Simulation summary

| Compound | Symmetry | Case | Method | Result |
|---|---|---|---|---|
| GaRbF$_{3}$ | P4/nmm | - | r2SCAN meta-GGA | density 4.20 g cm⁻³; formation energy ΔE$_{cp}$ relative to the most competing phases 96 meV/atom; cohesive energy (E$_{coh}$) 3.99 eV atom⁻¹ |
| Cu$_{3}$AgI$_{4}$ | Pmn2$_{1}$ | interstitial H | the study of a defect (r2SCAN, against HSE06's band edges) | E$_{f}$(defect) at E$_{F}$ = (E$_{V}$ + E$_{C}$)/2 for the most favorable chemical potentials 1.34 eV |
| NaLuF$_{4}$ (sodium lutetium tetrafluoride) | P3 | (10$\bar{1}$2)-oriented surface | r2SCAN meta-GGA | E$_{surf}$ 0.73 J/m2 |
| Cu2HgSnTe3S | Cm | - | r2SCAN+rVV10 | computed band-gap energy 0.00 eV |
| Cs2CdSe2 | Ibam | - | HSE06 hybrid DFT | computed E$_{g}$ (direct) 3.01 eV; computed fundamental gap including spin–orbit effects 2.87 eV |
| AlAu$_{2}$Ir$_{2}$Mn | P4mm | - | r2SCAN meta-GGA | maximum atomic magnetic moment μ$_{max}$ 3.91 μB; net magnetization 0.00 T; abs((N_↑ − N_↓)/(N_↑ + N_↓)) at E$_{F}$ 0.00 %; energy of the lowest non-ferromagnetic order relative to the ferromagnetic state -83 meV per magnetic atom |
| Ga$_{2}$PtSc | Cmcm | (041)-oriented surface | r2SCAN meta-GGA | work function Φ 4.13 eV |
| In$_{4}$Au$_{11}$AgPd$_{20}$Ti$_{4}$ | P2 | - | r2SCAN meta-GGA | heat of formation -0.45 eV atom⁻¹ |